DFT results

With r²SCAN+rVV10, we obtain for amorphous Ge23Sb11Ag10Te56 (remark: a learned potential made the glass) a harmonic heat capacity (500 K) of 0.220 J/(g K) and a harmonic heat capacity (600 K) of 0.221 J/(g K).
Calculations on amorphous Ge14Se36Te50 with r²SCAN+rVV10 (remark: a learned potential made the glass; the alloy has partly unmixed) yield a harmonic heat capacity (500 K) of 0.240 J/(g K) and a harmonic heat capacity (600 K) of 0.241 J/(g K).
Calculations on amorphous Ge18S58Sb24 with r²SCAN+rVV10 (remark: a learned potential made the glass) yield a harmonic heat capacity (500 K) of 0.396 J/(g K) and a harmonic heat capacity (600 K) of 0.400 J/(g K).
With r²SCAN+rVV10, we obtain for amorphous Ge25Sb17Se44Te14 (remark: a learned potential made the glass) a harmonic heat capacity (100 K) of 0.201 J/(g K), a harmonic heat capacity (150 K) of 0.234 J/(g K), a harmonic heat capacity (200 K) of 0.249 J/(g K), a harmonic heat capacity (250 K) of 0.257 J/(g K), a harmonic heat capacity (300 K) of 0.261 J/(g K) and a harmonic heat capacity (400 K) of 0.266 J/(g K).
Calculations on amorphous Ge23Sb18Se59 with r²SCAN+rVV10 (remark: a learned potential made the glass) yield a harmonic heat capacity (500 K) of 0.288 J/(g K) and a harmonic heat capacity (600 K) of 0.289 J/(g K).
With r²SCAN+rVV10, we obtain for amorphous In0.83W0.17O1.755 (remark: a learned potential made the glass) a harmonic heat capacity (500 K) of 0.401 J/(g K) and a harmonic heat capacity (600 K) of 0.413 J/(g K).
With r²SCAN+rVV10, we obtain for amorphous P14Sb34Te52 (remark: a learned potential made the glass) a harmonic heat capacity (100 K) of 0.175 J/(g K), a harmonic heat capacity (150 K) of 0.196 J/(g K), a harmonic heat capacity (200 K) of 0.206 J/(g K), a harmonic heat capacity (250 K) of 0.211 J/(g K), a harmonic heat capacity (300 K) of 0.214 J/(g K) and a harmonic heat capacity (400 K) of 0.218 J/(g K).
Calculations on amorphous Sn0.79W0.13Ga0.08O2.09 with r²SCAN+rVV10 (remark: a learned potential made the glass) yield a harmonic heat capacity (100 K) of 0.156 J/(g K), a harmonic heat capacity (150 K) of 0.230 J/(g K), a harmonic heat capacity (200 K) of 0.289 J/(g K), a harmonic heat capacity (250 K) of 0.333 J/(g K), a harmonic heat capacity (300 K) of 0.366 J/(g K) and a harmonic heat capacity (400 K) of 0.410 J/(g K).
Calculations on amorphous Hf88Zr12 oxide with r²SCAN+rVV10 (remark: a learned potential made the glass) yield a harmonic heat capacity (500 K) of 0.334 J/(g K) and a harmonic heat capacity (600 K) of 0.346 J/(g K).
Calculations on amorphous Si0.67H0.33 (mass density 1.836 g cm⁻³) with r²SCAN+rVV10 (remark: a learned potential made the glass; the alloy has partly unmixed) yield a harmonic heat capacity (100 K) of 0.331 J/(g K), a harmonic heat capacity (150 K) of 0.512 J/(g K), a harmonic heat capacity (200 K) of 0.662 J/(g K), a harmonic heat capacity (250 K) of 0.776 J/(g K), a harmonic heat capacity (300 K) of 0.860 J/(g K) and a harmonic heat capacity (400 K) of 0.970 J/(g K).
Calculations on amorphous Ta83Bi17 oxide with r²SCAN+rVV10 (remark: a learned potential made the glass) yield a harmonic heat capacity (100 K) of 0.128 J/(g K), a harmonic heat capacity (150 K) of 0.182 J/(g K), a harmonic heat capacity (200 K) of 0.224 J/(g K), a harmonic heat capacity (250 K) of 0.256 J/(g K), a harmonic heat capacity (300 K) of 0.280 J/(g K) and a harmonic heat capacity (400 K) of 0.311 J/(g K).
With r²SCAN+rVV10, we obtain for amorphous Hf60Lu40 oxynitride with 50% N (remark: a learned potential made the glass) a harmonic heat capacity (100 K) of 0.112 J/(g K), a harmonic heat capacity (150 K) of 0.157 J/(g K), a harmonic heat capacity (200 K) of 0.192 J/(g K), a harmonic heat capacity (250 K) of 0.219 J/(g K), a harmonic heat capacity (300 K) of 0.238 J/(g K) and a harmonic heat capacity (400 K) of 0.262 J/(g K).
Calculations on amorphous Co85B15 with r2SCAN (remark: a learned potential made the glass) yield a harmonic heat capacity (100 K) of 0.229 J/(g K), a harmonic heat capacity (150 K) of 0.319 J/(g K), a harmonic heat capacity (200 K) of 0.371 J/(g K), a harmonic heat capacity (250 K) of 0.403 J/(g K), a harmonic heat capacity (300 K) of 0.423 J/(g K) and a harmonic heat capacity (400 K) of 0.446 J/(g K).
Calculations on amorphous Ti0.51Bi0.4Nb0.09O1.845 with r²SCAN+rVV10 (remark: a learned potential made the glass) yield a harmonic heat capacity (100 K) of 0.166 J/(g K), a harmonic heat capacity (150 K) of 0.242 J/(g K), a harmonic heat capacity (200 K) of 0.300 J/(g K), a harmonic heat capacity (250 K) of 0.343 J/(g K), a harmonic heat capacity (300 K) of 0.374 J/(g K) and a harmonic heat capacity (400 K) of 0.413 J/(g K).
Calculations on amorphous Si0.31Al0.29B0.29La0.11OxNy (N/(N+O) = 0.48) with r²SCAN+rVV10 (remark: a learned potential made the glass) yield a harmonic heat capacity (500 K) of 0.827 J/(g K) and a harmonic heat capacity (600 K) of 0.883 J/(g K).
With r²SCAN+rVV10, we obtain for amorphous Si0.85N0.15 (mass density 2.255 g cm⁻³) (remark: a learned potential made the glass) a harmonic heat capacity (100 K) of 0.280 J/(g K), a harmonic heat capacity (150 K) of 0.454 J/(g K), a harmonic heat capacity (200 K) of 0.582 J/(g K), a harmonic heat capacity (250 K) of 0.672 J/(g K), a harmonic heat capacity (300 K) of 0.736 J/(g K) and a harmonic heat capacity (400 K) of 0.817 J/(g K).
Calculations on amorphous Si0.52Al0.35B0.13O1.76 with r²SCAN+rVV10 (remark: a learned potential made the glass) yield a harmonic heat capacity (500 K) of 1.01 J/(g K) and a harmonic heat capacity (600 K) of 1.08 J/(g K).
Calculations on amorphous La0.58Ba0.42O1.29 with r²SCAN+rVV10 (remark: a learned potential made the glass) yield a harmonic heat capacity (100 K) of 0.186 J/(g K), a harmonic heat capacity (150 K) of 0.246 J/(g K), a harmonic heat capacity (200 K) of 0.282 J/(g K), a harmonic heat capacity (250 K) of 0.305 J/(g K), a harmonic heat capacity (300 K) of 0.319 J/(g K) and a harmonic heat capacity (400 K) of 0.335 J/(g K).
With r²SCAN+rVV10, we obtain for amorphous Hf0.52Al0.35Ti0.13O1.825 (remark: a learned potential made the glass) a harmonic heat capacity (100 K) of 0.135 J/(g K), a harmonic heat capacity (150 K) of 0.212 J/(g K), a harmonic heat capacity (200 K) of 0.277 J/(g K), a harmonic heat capacity (250 K) of 0.327 J/(g K), a harmonic heat capacity (300 K) of 0.366 J/(g K) and a harmonic heat capacity (400 K) of 0.416 J/(g K).
Calculations on amorphous Al75Mg25 oxynitride with 10% N with r²SCAN+rVV10 (remark: a learned potential made the glass) yield a harmonic heat capacity (100 K) of 0.236 J/(g K), a harmonic heat capacity (150 K) of 0.417 J/(g K), a harmonic heat capacity (200 K) of 0.576 J/(g K), a harmonic heat capacity (250 K) of 0.706 J/(g K), a harmonic heat capacity (300 K) of 0.808 J/(g K) and a harmonic heat capacity (400 K) of 0.947 J/(g K).
With r²SCAN+rVV10, we obtain for amorphous Si0.94Ca0.06O1.94 (remark: a learned potential made the glass) a harmonic heat capacity (100 K) of 0.263 J/(g K), a harmonic heat capacity (150 K) of 0.412 J/(g K), a harmonic heat capacity (200 K) of 0.538 J/(g K), a harmonic heat capacity (250 K) of 0.643 J/(g K), a harmonic heat capacity (300 K) of 0.732 J/(g K) and a harmonic heat capacity (400 K) of 0.868 J/(g K).
Calculations on amorphous Al0.6Si0.23Ta0.17O1.785 with r²SCAN+rVV10 (remark: a learned potential made the glass) yield a harmonic heat capacity (100 K) of 0.186 J/(g K), a harmonic heat capacity (150 K) of 0.303 J/(g K), a harmonic heat capacity (200 K) of 0.403 J/(g K), a harmonic heat capacity (250 K) of 0.485 J/(g K), a harmonic heat capacity (300 K) of 0.550 J/(g K) and a harmonic heat capacity (400 K) of 0.643 J/(g K).
With r²SCAN+rVV10, we obtain for amorphous Ge31Sb11Te58 (remark: a learned potential made the glass) a harmonic heat capacity (500 K) of 0.225 J/(g K) and a harmonic heat capacity (600 K) of 0.225 J/(g K).
With r2SCAN, we obtain for amorphous Co5Zn40Zr55 (remark: a learned potential made the glass) a harmonic heat capacity (500 K) of 0.309 J/(g K) and a harmonic heat capacity (600 K) of 0.310 J/(g K).
Calculations on amorphous Al0.73Si0.22Ba0.05O1.585 with r²SCAN+rVV10 (remark: a learned potential made the glass) yield a harmonic heat capacity (500 K) of 0.908 J/(g K) and a harmonic heat capacity (600 K) of 0.959 J/(g K).
Calculations on amorphous Ta0.5Al0.5 with r2SCAN (remark: a learned potential made the glass; some cells are partly ordered) yield a harmonic heat capacity (500 K) of 0.231 J/(g K) and a harmonic heat capacity (600 K) of 0.234 J/(g K).
With r²SCAN+rVV10, we obtain for amorphous In0.9Sn0.1O1.55 (remark: a learned potential made the glass) a harmonic heat capacity (500 K) of 0.414 J/(g K) and a harmonic heat capacity (600 K) of 0.426 J/(g K).
Calculations on amorphous Co60Ti19B14Si7 with r2SCAN (remark: a learned potential made the glass) yield a harmonic heat capacity (500 K) of 0.492 J/(g K) and a harmonic heat capacity (600 K) of 0.500 J/(g K).
With r²SCAN+rVV10, we obtain for amorphous As25Sb14Se61 (remark: a learned potential made the glass) a harmonic heat capacity (100 K) of 0.215 J/(g K), a harmonic heat capacity (150 K) of 0.252 J/(g K), a harmonic heat capacity (200 K) of 0.270 J/(g K), a harmonic heat capacity (250 K) of 0.279 J/(g K), a harmonic heat capacity (300 K) of 0.284 J/(g K) and a harmonic heat capacity (400 K) of 0.290 J/(g K).
Calculations on amorphous Ta65La35 oxide with r²SCAN+rVV10 (remark: a learned potential made the glass) yield a harmonic heat capacity (100 K) of 0.141 J/(g K), a harmonic heat capacity (150 K) of 0.199 J/(g K), a harmonic heat capacity (200 K) of 0.242 J/(g K), a harmonic heat capacity (250 K) of 0.275 J/(g K), a harmonic heat capacity (300 K) of 0.299 J/(g K) and a harmonic heat capacity (400 K) of 0.331 J/(g K).
Calculations on amorphous As24Se39Te37 with r²SCAN+rVV10 (remark: a learned potential made the glass) yield a harmonic heat capacity (100 K) of 0.199 J/(g K), a harmonic heat capacity (150 K) of 0.227 J/(g K), a harmonic heat capacity (200 K) of 0.240 J/(g K), a harmonic heat capacity (250 K) of 0.247 J/(g K), a harmonic heat capacity (300 K) of 0.250 J/(g K) and a harmonic heat capacity (400 K) of 0.254 J/(g K).
With r²SCAN+rVV10, we obtain for amorphous Hf55Ba39La6 oxide (remark: a learned potential made the glass) a harmonic heat capacity (500 K) of 0.319 J/(g K) and a harmonic heat capacity (600 K) of 0.327 J/(g K).